Calculated properties

At the r2SCAN+rVV10 level, a surface Ru atom (bonded to 9 Ru, and to Si of the adsorbate; level with the adsorbate-free surface's top heavy atom) beside reacted SiH3 (split into SiH (on Ru) and 2 × H (on Ru)) on clean Ru(0001) (θ = 0.99 nm⁻²) (remark: other products may be lower) shows a shortest Ru-Ru bond distance of 2.59 angstrom, a largest bond length d(Ru–Ru) of 2.84 angstrom and a surface–adsorbate Ru–Si bond length of 2.35 angstrom.